Simulation summary

We ran r2SCAN on an In atom (bonded to 5 O; 2.71 Å from the defect) at interstitial H (charge -1; as a hydroxyl; nearest metals In at 2.6 Å, In at 2.7 Å, In at 2.7 Å, In at 2.8 Å and In at 2.9 Å) in amorphous In-Ga-Zn-O (In:Ga:Zn = 10:1:1) (remark: not checked against measurements; a learned potential made the glass; it may ionize in a larger cell; metals trap two of the electrons, and in HSE06 such forms are almost never as stable as charge +1; without the cell's charged background, about 0.2 eV higher per unit of positive charge; with the core hole its sign may differ) and found that its ΔE_B(In 1s, initial state) with respect to the pristine-film In average is 0.42 eV and its initial-state ΔBE(In 1s) vs. the same atom without the defect is 0.60 eV.
When an In atom (bonded to 6 O; 3.79 Å from the defect) at an O vacancy holding two H (charge 0; as two H on metals; the missing O was bonded to 2 Ga and 1 Zn; nearest metals Ga at 1.9 Å, Zn at 1.9 Å, Ga at 2.2 Å, Ga at 2.8 Å and In at 3.6 Å) in amorphous In-Ga-Zn oxide (In:Ga:Zn = 2:1:1) is calculated with r2SCAN (remark: not checked against measurements; a learned potential made the glass; includes a lasting rearrangement of the glass; with the core hole its sign may differ), the ΔE_B(In 1s, initial state) with respect to the pristine-film In average is -0.20 eV and the initial-state ΔBE(In 1s) vs. the same atom without the defect is 0.08 eV.
When an In atom (bonded to 6 O; 2.93 Å from the defect) at interstitial H (charge -1; as a hydroxyl; nearest metals In at 2.7 Å, In at 2.7 Å, In at 2.7 Å, In at 2.8 Å and In at 2.9 Å) in amorphous In-Ga mixed oxide with a molar In-to-Ga ratio of 3:1 is calculated with r2SCAN (remark: not checked against measurements; a learned potential made the glass; it may ionize in a larger cell; metals trap two of the electrons, and in HSE06 such forms are almost never as stable as charge +1; without the cell's charged background, about 0.2 eV higher per unit of positive charge; with the core hole its sign may differ), the ΔE_B(In 1s, initial state) with respect to the pristine-film In average is -0.47 eV and the initial-state ΔBE(In 1s) vs. the same atom without the defect is 0.02 eV.
When an In atom (bonded to 5 O; to 4 O without the defect; 2.86 Å from the defect) at interstitial H (charge -1; as a hydroxyl; nearest metals Ga at 2.3 Å, Ga at 2.6 Å, In at 2.9 Å, Ga at 2.9 Å and Zn at 3.0 Å) in a-InGaZnO₄ (cooling rate 270 K/ps) is calculated with r2SCAN (remark: not checked against measurements; a learned potential made the glass; metals trap two of the electrons, and in HSE06 such forms are almost never as stable as charge +1; includes a lasting rearrangement of the glass; without the cell's charged background, about 0.2 eV higher per unit of positive charge; with the core hole its sign may differ), the ΔE_B(In 1s, initial state) with respect to the pristine-film In average is -0.10 eV and the initial-state ΔBE(In 1s) vs. the same atom without the defect is -0.15 eV.
When an In atom (with a share of the trapped electrons; neighbours O at 2.13, 2.14, 2.17 and 2.20 Å; nearest metal Zn at 2.68 Å; 2.29 Å from the defect) at an O vacancy (charge 0; the missing O was bonded to 1 In and 4 Zn; nearest metals Zn at 1.7 Å, Zn at 1.7 Å, In at 2.3 Å, Zn at 2.3 Å and Zn at 2.4 Å) in amorphous In-Zn mixed oxide with a molar In-to-Zn ratio of 1:5 is calculated with r2SCAN (remark: not checked against measurements; a learned potential made the glass; it may ionize in a larger cell; with the core hole its sign may differ), the ΔE_B(In 1s, initial state) with respect to the pristine-film In average is 0.38 eV and the initial-state ΔBE(In 1s) vs. the same atom without the defect is 0.01 eV.
When an In atom (bonded to 6 O; 3.16 Å from the defect) at interstitial H (charge -1; as H on metal; nearest metals Ga at 1.6 Å, Ga at 2.4 Å, Zn at 2.4 Å, Zn at 2.9 Å and In at 3.2 Å) in amorphous In-Ga-Zn-O (In:Ga:Zn = 5:1:6) is calculated with r2SCAN (remark: not checked against measurements; a learned potential made the glass; usually not the lowest form at this charge; without the cell's charged background, about 0.2 eV higher per unit of positive charge; with the core hole its sign may differ), the ΔE_B(In 1s, initial state) with respect to the pristine-film In average is 0.33 eV and the initial-state ΔBE(In 1s) vs. the same atom without the defect is 0.27 eV.
We ran r2SCAN on an In atom (bonded to 5 O; 2.97 Å from the defect) at interstitial H (charge -1; as H on metal; nearest metals Zn at 1.6 Å, Zn at 1.7 Å, In at 3.0 Å, Zn at 3.3 Å and In at 3.4 Å) in amorphous In-Zn mixed oxide with a molar In-to-Zn ratio of 2:1 (remark: not checked against measurements; a learned potential made the glass; usually not the lowest form at this charge; without the cell's charged background, about 0.2 eV higher per unit of positive charge; with the core hole its sign may differ) and found that its ΔE_B(In 1s, initial state) with respect to the pristine-film In average is -0.13 eV and its initial-state ΔBE(In 1s) vs. the same atom without the defect is 0.01 eV.
We ran r2SCAN on an In atom (bonded to 5 O; 3.60 Å from the defect) at interstitial H (charge -1; as H on metal; nearest metals In at 1.8 Å, In at 2.5 Å, In at 2.9 Å, Zn at 3.3 Å and Zn at 3.5 Å) in amorphous In-Ga-Zn oxide (In:Ga:Zn = 4:1:1) (remark: not checked against measurements; a learned potential made the glass; usually not the lowest form at this charge; includes a lasting rearrangement of the glass; without the cell's charged background, about 0.2 eV higher per unit of positive charge; with the core hole its sign may differ) and found that its ΔE_B(In 1s, initial state) with respect to the pristine-film In average is 0.03 eV and its initial-state ΔBE(In 1s) vs. the same atom without the defect is 0.05 eV.
We ran r2SCAN on an In atom (bonded to 6 O; 2.82 Å from the defect) at interstitial H (charge +1; as a hydroxyl; nearest metals Zn at 2.5 Å, Zn at 2.6 Å, In at 2.7 Å, In at 2.8 Å and Ga at 2.9 Å) in amorphous In-Ga-Zn-O (In:Ga:Zn = 1:1:2) (remark: not checked against measurements; a learned potential made the glass; includes a lasting rearrangement of the glass; without the cell's charged background, about 0.2 eV higher per unit of positive charge; with the core hole its sign may differ) and found that its ΔE_B(In 1s, initial state) with respect to the pristine-film In average is 0.06 eV and its initial-state ΔBE(In 1s) vs. the same atom without the defect is 0.03 eV.
We ran r2SCAN on an In atom (bonded to 6 O; 3.41 Å from the defect) at interstitial H (charge +1; as a hydroxyl; nearest metals Ga at 2.3 Å, Ga at 2.5 Å, Ga at 2.5 Å, In at 2.6 Å and Zn at 3.0 Å) in amorphous In-Ga-Zn-O (In:Ga:Zn = 2:2:1) (remark: not checked against measurements; a learned potential made the glass; without the cell's charged background, about 0.2 eV higher per unit of positive charge; with the core hole its sign may differ) and found that its ΔE_B(In 1s, initial state) with respect to the pristine-film In average is -0.34 eV and its initial-state ΔBE(In 1s) vs. the same atom without the defect is 0.10 eV.
When an In atom (neighbours O at 2.06, 2.09, 2.09 and 2.13 Å; nearest metal Zn at 3.20 Å; 2.48 Å from the defect) at an O vacancy (charge +2; the missing O was bonded to 1 In, 1 Ga and 1 Zn; nearest metals Zn at 2.1 Å, Ga at 2.4 Å, In at 2.5 Å, In at 3.0 Å and Zn at 3.0 Å) in amorphous In-Ga-Zn-O (In:Ga:Zn = 4:2:3) is calculated with r2SCAN (remark: not checked against measurements; a learned potential made the glass; without the cell's charged background, about 0.2 eV higher per unit of positive charge; with the core hole its sign may differ), the ΔE_B(In 1s, initial state) with respect to the pristine-film In average is 0.66 eV and the initial-state ΔBE(In 1s) vs. the same atom without the defect is 0.44 eV.
We ran r2SCAN on an In atom (bonded to 5 O; 3.92 Å from the defect) at an O vacancy holding two H (charge 0; as two H on metals; the missing O was bonded to 2 In, 1 Ga and 1 Zn; nearest metals In at 1.8 Å, Ga at 2.1 Å, Zn at 2.4 Å, In at 2.4 Å and In at 3.4 Å) in amorphous In-Ga-Zn oxide (In:Ga:Zn = 2:3:1) (remark: not checked against measurements; a learned potential made the glass; with the core hole its sign may differ) and found that its ΔE_B(In 1s, initial state) with respect to the pristine-film In average is 0.29 eV and its initial-state ΔBE(In 1s) vs. the same atom without the defect is 0.04 eV.